Calculated properties

La3InI3 (space group Pm-3m) by r²SCAN -> lowest principal value of ρ_e-ph at 300 K from the r2SCAN functional 38.47 uOhm cm, ratio of the largest to the smallest principal resistivity calculated with r2SCAN 1, r2SCAN electron-phonon resistivity at 77 K in the Ziman approximation 7.87 uOhm cm, temperature coefficient of the phonon-limited resistivity at 300 K in r2SCAN 0.345 % per K, Drude relaxation time at 300 K (r2SCAN) 27.2 fs, Drude plasma frequency calculated with r2SCAN 2.16 eV
Pd₄Mg₂Si (space group P4/mmm) by r²SCAN -> lowest principal value of ρ_e-ph at 300 K from the r2SCAN functional 7.52 uOhm cm, ratio of the largest to the smallest principal resistivity calculated with r2SCAN 1.53, r2SCAN electron-phonon resistivity at 77 K in the Ziman approximation 1.73 uOhm cm, temperature coefficient of the phonon-limited resistivity at 300 K in r2SCAN 0.36 % per K, Drude relaxation time at 300 K (r2SCAN) 18.5 fs, Drude plasma frequency calculated with r2SCAN 5.19 eV
Al₃Rh₄Mg (space group P4/mmm) by r²SCAN -> lowest principal value of ρ_e-ph at 300 K from the r2SCAN functional 2.70 uOhm cm, ratio of the largest to the smallest principal resistivity calculated with r2SCAN 1.05, r2SCAN electron-phonon resistivity at 77 K in the Ziman approximation 0.30 uOhm cm, temperature coefficient of the phonon-limited resistivity at 300 K in r2SCAN 0.397 % per K, Drude relaxation time at 300 K (r2SCAN) 72.0 fs, Drude plasma frequency calculated with r2SCAN 4.98 eV
Al₂NiLi (space group Fm3̄m) by r²SCAN -> lowest principal value of ρ_e-ph at 300 K from the r2SCAN functional 4.93 uOhm cm, ratio of the largest to the smallest principal resistivity calculated with r2SCAN 1, electron-phonon resistivity at 77 K in the Ziman approximation 0.43 uOhm cm, temperature coefficient of the phonon-limited resistivity at 300 K in r2SCAN 0.41 % per K, Drude relaxation time at 300 K (r2SCAN) 20.6 fs, Drude plasma frequency calculated with r2SCAN 6.94 eV
Rb₂K₇B₂H₈ (space group I4̄m2) by r²SCAN -> lowest principal value of ρ_e-ph at 300 K from the r2SCAN functional 7.46 uOhm cm, ratio of the largest to the smallest principal resistivity calculated with r2SCAN 616.95, r2SCAN electron-phonon resistivity at 77 K in the Ziman approximation 2.53 uOhm cm, temperature coefficient of the phonon-limited resistivity at 300 K in r2SCAN 0.341 % per K, Drude relaxation time at 300 K (r2SCAN) 58.2 fs, Drude plasma frequency calculated with r2SCAN 2.74 eV
SnTlBa (space group P3m1) by r²SCAN -> lowest principal value of ρ_e-ph at 300 K from the r2SCAN functional 84.46 uOhm cm, ratio of the largest to the smallest principal resistivity calculated with r2SCAN 1.12, electron-phonon resistivity at 77 K in the Ziman approximation 20.92 uOhm cm, temperature coefficient of the phonon-limited resistivity at 300 K in r2SCAN 0.34 % per K, Drude relaxation time at 300 K (r2SCAN) 5.2 fs, Drude plasma frequency calculated with r2SCAN 3.29 eV
Y4As3Se (space group Pm-3m) by r²SCAN -> lowest principal value of ρ_e-ph at 300 K from the r2SCAN functional 20.17 uOhm cm, ratio of the largest to the smallest principal resistivity calculated with r2SCAN 1, r2SCAN electron-phonon resistivity at 77 K in the Ziman approximation 2.78 uOhm cm, temperature coefficient of the phonon-limited resistivity at 300 K in r2SCAN 0.37 % per K, Drude relaxation time at 300 K (r2SCAN) 17.6 fs, Drude plasma frequency calculated with r2SCAN 3.71 eV
CdMg₂Y (space group F4̄3m) by r²SCAN -> lowest principal value of ρ_e-ph at 300 K from the r2SCAN functional 13.89 uOhm cm, ratio of the largest to the smallest principal resistivity calculated with r2SCAN 1, r2SCAN electron-phonon resistivity at 77 K in the Ziman approximation 2.57 uOhm cm, temperature coefficient of the phonon-limited resistivity at 300 K in r2SCAN 0.35 % per K, Drude relaxation time at 300 K (r2SCAN) 14.7 fs, Drude plasma frequency calculated with r2SCAN 4.89 eV
In₂Ba (space group Imma) by r²SCAN -> lowest principal value of ρ_e-ph at 300 K from the r2SCAN functional 29.85 uOhm cm
Y₄SiAs₃ (space group Pm3̄m) by r²SCAN -> lowest principal value of ρ_e-ph at 300 K from the r2SCAN functional 22.67 uOhm cm, ratio of the largest to the smallest principal resistivity calculated with r2SCAN 1, r2SCAN electron-phonon resistivity at 77 K in the Ziman approximation 2.52 uOhm cm, temperature coefficient of the phonon-limited resistivity at 300 K in r2SCAN 0.38 % per K, Drude relaxation time at 300 K (r2SCAN) 19.8 fs, Drude plasma frequency calculated with r2SCAN 3.30 eV
L12 Pb₃Na by r²SCAN -> lowest principal value of ρ_e-ph at 300 K from the r2SCAN functional 29.20 uOhm cm, ratio of the largest to the smallest principal resistivity calculated with r2SCAN 1, r2SCAN electron-phonon resistivity at 77 K in the Ziman approximation 7.01 uOhm cm, temperature coefficient of the phonon-limited resistivity at 300 K in r2SCAN 0.34 % per K, Drude relaxation time at 300 K (r2SCAN) 3.1 fs, Drude plasma frequency calculated with r2SCAN 7.34 eV
AuTh₂ (space group I4/mcm) by r²SCAN -> lowest principal value of ρ_e-ph at 300 K from the r2SCAN functional 49.54 uOhm cm, ratio of the largest to the smallest principal resistivity calculated with r2SCAN 1.47, r2SCAN electron-phonon resistivity at 77 K in the Ziman approximation 14.46 uOhm cm, temperature coefficient of the phonon-limited resistivity at 300 K in r2SCAN 0.339 % per K, Drude relaxation time at 300 K (r2SCAN) 5.0 fs, Drude plasma frequency calculated with r2SCAN 3.96 eV
AlB₂ (space group P6/mmm) by r²SCAN -> lowest principal value of ρ_e-ph at 300 K from the r2SCAN functional 3.55 uOhm cm, ratio of the largest to the smallest principal resistivity calculated with r2SCAN 1.19, r2SCAN electron-phonon resistivity at 77 K in the Ziman approximation 0.12 uOhm cm, phonon-limited (1/ρ)(dρ/dT) at T = 300 K 0.55 % per K, Drude relaxation time at 300 K (r2SCAN) 14.6 fs, Drude plasma frequency calculated with r2SCAN 9.19 eV
ZrTaNi6 (space group P-6m2) by r²SCAN -> lowest principal value of ρ_e-ph at 300 K from the r2SCAN functional 16.64 uOhm cm, ratio of the largest to the smallest principal resistivity calculated with r2SCAN 1.91, r2SCAN electron-phonon resistivity at 77 K in the Ziman approximation 3.28 uOhm cm, temperature coefficient of the phonon-limited resistivity at 300 K in r2SCAN 0.371 % per K, τ_Drude(300 K) 20.7 fs, Drude plasma frequency calculated with r2SCAN 3.11 eV
PdLi₄H₄ (space group I4/mmm) by r²SCAN -> lowest principal value of ρ_e-ph at 300 K from the r2SCAN functional 13.41 uOhm cm, ratio of the largest to the smallest principal resistivity calculated with r2SCAN 456.36, r2SCAN electron-phonon resistivity at 77 K in the Ziman approximation 1.31 uOhm cm, phonon-limited (1/ρ)(dρ/dT) at T = 300 K 0.599 % per K, Drude relaxation time at 300 K (r2SCAN) 51.0 fs, Drude plasma frequency calculated with r2SCAN 2.18 eV
HfZnGaAl (space group Pmmm) by r²SCAN -> lowest principal value of ρ_e-ph at 300 K from the r2SCAN functional 6.73 uOhm cm, ratio of the largest to the smallest principal resistivity calculated with r2SCAN 1.13, r2SCAN electron-phonon resistivity at 77 K in the Ziman approximation 1.01 uOhm cm, temperature coefficient of the phonon-limited resistivity at 300 K in r2SCAN 0.37 % per K, Drude relaxation time at 300 K (r2SCAN) 18.9 fs, Drude plasma frequency calculated with r2SCAN 6.01 eV
RhMgSb (space group F4̄3m) by r²SCAN -> lowest principal value of ρ_e-ph at 300 K from the r2SCAN functional 13.27 uOhm cm, ratio of the largest to the smallest principal resistivity calculated with r2SCAN 1, r2SCAN electron-phonon resistivity at 77 K in the Ziman approximation 2.44 uOhm cm, temperature coefficient of the phonon-limited resistivity at 300 K in r2SCAN 0.352 % per K, Drude relaxation time at 300 K (r2SCAN) 8.3 fs, Drude plasma frequency calculated with r2SCAN 6.67 eV
AuYSi (space group P6̄m2) by r²SCAN -> lowest principal value of ρ_e-ph at 300 K from the r2SCAN functional 29.58 uOhm cm, ratio of the largest to the smallest principal resistivity calculated with r2SCAN 1.28, r2SCAN electron-phonon resistivity at 77 K in the Ziman approximation 5.62 uOhm cm, temperature coefficient of the phonon-limited resistivity at 300 K in r2SCAN 0.359 % per K, Drude relaxation time at 300 K (r2SCAN) 7.4 fs, Drude plasma frequency calculated with r2SCAN 4.56 eV
YLuS₂ (space group P4/mmm) by r²SCAN -> lowest principal value of ρ_e-ph at 300 K from the r2SCAN functional 27.04 uOhm cm, ratio of the largest to the smallest principal resistivity calculated with r2SCAN 1.01, r2SCAN electron-phonon resistivity at 77 K in the Ziman approximation 5.42 uOhm cm, temperature coefficient of the phonon-limited resistivity at 300 K in r2SCAN 0.35 % per K, Drude relaxation time at 300 K (r2SCAN) 3.6 fs, Drude plasma frequency calculated with r2SCAN 7.07 eV
BeMgSi (space group P6̄m2) by r²SCAN -> lowest principal value of ρ_e-ph at 300 K from the r2SCAN functional 8.23 uOhm cm, ratio of the largest to the smallest principal resistivity calculated with r2SCAN 2.04, r2SCAN electron-phonon resistivity at 77 K in the Ziman approximation 1.40 uOhm cm, temperature coefficient of the phonon-limited resistivity at 300 K in r2SCAN 0.41 % per K, Drude relaxation time at 300 K (r2SCAN) 8.5 fs, Drude plasma frequency calculated with r2SCAN 6.80 eV
Nb₂CAs MAX phase by r²SCAN -> lowest principal value of ρ_e-ph at 300 K from the r2SCAN functional 14.88 uOhm cm
Tc₂MoZr (space group Fm3̄m) by r²SCAN -> lowest principal value of ρ_e-ph at 300 K from the r2SCAN functional 13.31 uOhm cm, ratio of the largest to the smallest principal resistivity calculated with r2SCAN 1, r2SCAN electron-phonon resistivity at 77 K in the Ziman approximation 1.58 uOhm cm, temperature coefficient of the phonon-limited resistivity at 300 K in r2SCAN 0.376 % per K, Drude relaxation time at 300 K (r2SCAN) 21.0 fs, Drude plasma frequency calculated with r2SCAN 4.18 eV
ZnBe₂Ni₃ (space group P4/mmm) by r²SCAN -> lowest principal value of ρ_e-ph at 300 K from the r2SCAN functional 3.32 uOhm cm, ratio of the largest to the smallest principal resistivity calculated with r2SCAN 1.54, electron-phonon resistivity at 77 K in the Ziman approximation 0.44 uOhm cm, temperature coefficient of the phonon-limited resistivity at 300 K in r2SCAN 0.41 % per K, Drude relaxation time at 300 K (r2SCAN) 28.6 fs, Drude plasma frequency calculated with r2SCAN 6.29 eV
PbNbSe2 (space group P-6m2) by r²SCAN -> lowest principal value of ρ_e-ph at 300 K from the r2SCAN functional 39.55 uOhm cm, ratio of the largest to the smallest principal resistivity calculated with r2SCAN 2.77, r2SCAN electron-phonon resistivity at 77 K in the Ziman approximation 10.28 uOhm cm, temperature coefficient of the phonon-limited resistivity at 300 K in r2SCAN 0.349 % per K, Drude relaxation time at 300 K (r2SCAN) 5.5 fs, Drude plasma frequency calculated with r2SCAN 4.22 eV